DFT results

With rev-vdW-DF2, we obtain for Sb substituting for Te (site 1 of 4) in WMo3S4Te4 (P3m1) (1 in 12) a substitutional energy of 0.93 eV.